Calculated properties

Within HSE06+D3(BJ), C₉H₅N (space group P1̄) (at 1.5 GPa) is found to have a calculated band gap of 3.73 eV.